Simulation summary

hexagonal V4N2PAs [P-6m2, #187], carbon dopant on a nitrogen site, 1 in 8 | r²SCAN | substitution energy 0.67 eV
orthorhombic RbKAlF5 [Pmmm, #47], strontium dopant on a potassium site, 1 in 4 | r²SCAN+SOC (remark: doubtful: it includes the strain energy of another functional's geometry) | substitution energy 0.93 eV
tetragonal Mg3ZrIr4 [P4/mmm, #123], platinum dopant on an iridium site, 1 in 16 | MS-B86bl (remark: doubtful: it includes the strain energy of another functional's geometry) | substitution energy -1.10 eV
hexagonal Zn2Mo3O8 [P6_3mc, #186], chromium dopant on a zinc site (4-fold site), 1 in 4 | r²SCAN+rVV10 (remark: doubtful: this method may have relaxed the cell to another structure than the given one) | substitution energy 0.23 eV
rhombohedral AgSn2Sb [R-3m, #166], lead dopant on a tin site, 1 in 14 | r²SCAN | substitution energy -0.08 eV
trigonal TaMoC2 [P3, #143], zirconium dopant on a tantalum site (site 1 of 3), 1 in 9 | PET-MAD-S 1.6 (machine-learned potential) | substitution energy 0.33 eV
tetragonal Y2RuAgC [P4/mmm, #123], lanthanum dopant on an yttrium site, 1 in 12 | PET-MAD-S 1.6 (machine-learned potential) | substitution energy 0.29 eV
trigonal IrPt2 [P-3m1, #164], iron dopant on an iridium site, 1 in 9 | GGA-PBEsol | substitution energy -0.69 eV
ZrMnPt2 [I4/mmm], Al substituting for Pt, 1 in 16 | r²SCAN | substitution energy 1.14 eV
monoclinic Nb2AsP [C2, #5], bismuth dopant on a phosphorus site (site 2 of 2), 1 in 9 | GGA-PBEsol | substitution energy 3.51 eV
CuNb2Se6, antimony dopant on a selenium site (site 2 of 3) in a sheet, 1 in 18 | mBEEF (remark: doubtful: it includes the strain energy of another functional's geometry) | substitution energy 1.33 eV
SrThBr6, sulfur dopant on a bromine site (next to 2 Th) in a sheet, 1 in 24 | r²SCAN | substitution energy 1.92 eV
tetragonal Ta2Co [I4/mcm, #140], niobium dopant on a tantalum site, 1 in 16 | PET-OMAD-S (machine-learned potential) | substitution energy 0.16 eV
La2IrGe3 [P6/mmm], Ba substituting for La (next to 12 Ge), 1 in 8 | r²SCAN+SOC | substitution energy 1.08 eV
monoclinic RhSi2 [C2/m, #12], nickel dopant on a rhodium site, 1 in 12 | SOGGA11 (remark: doubtful: it includes the strain energy of another functional's geometry) | substitution energy 0.78 eV
rhombohedral Hg2SeTe [R3m, #160], silver dopant on a mercury site (next to 4 Te), 1 in 16 | r²SCAN | substitution energy 0.38 eV
tetragonal NiIn6 [P4/mmm, #123], lead dopant on an indium site (site 3 of 3), 1 in 24 | PET-OMAD-S (machine-learned potential) (remark: doubtful: the cells may differ in a second way, such as a distortion that only some of them made, so their differences needn't come from the stated change) | substitution energy 0.27 eV
rhombohedral Nb3Ru4In [R-3m, #166], vanadium dopant on a niobium site (8-fold site), 1 in 12 | SevenNet-l3i5 (machine-learned potential) | substitution energy -0.01 eV
Ga7AlN5As3 [P1], Cd substituting for Ga (site 7 of 7), 1 in 14 | DFT-LDA (remark: doubtful: it includes the strain energy of another functional's geometry) | substitution energy -0.07 eV
orthorhombic Ca2SnO4 (calcium orthostannate) [Pbam, #55], lead dopant on a tin site, 1 in 4 | r²SCAN | substitution energy 2.60 eV
tetragonal Cs2VCl4Br2 [I4/mmm, #139], barium dopant on a cesium site, 1 in 8 | MACE-MPA-0 (machine-learned potential) | substitution energy -2.61 eV
hexagonal Co2Al5 [P6_3/mmc, #194], silver dopant on a cobalt site (12-fold site), 1 in 8 | DFT-LDA (remark: doubtful: it includes the strain energy of another functional's geometry) | substitution energy 2.03 eV
orthorhombic Ag2Cu2O3 [Fddd, #70], phosphorus dopant on an oxygen site (next to 4 Cu), 1 in 12 | GGA-PBEsol | substitution energy 1.40 eV
B2 WMo, niobium dopant on a tungsten site, 1 in 16 | GGA-PBEsol (remark: doubtful) | substitution energy -0.46 eV